formula	space group	functional	result
UHSeS	R3m	r2SCAN+rVV10	electron mass (in the ab plane) 5.6 m_e
Li$_{3}$AsO$_{4}$	Pmn2$_{1}$	DFT-r2SCAN	electron density of states mass 0.59 m_e; effective density of conduction states at 300 K 1.1e+19 per cm³; distance to the next conduction band 1.71 eV; hole mass 4.7 m_e; hole density of states mass 4.3 m_e; effective density of valence states at 300 K 2.3e+20 per cm³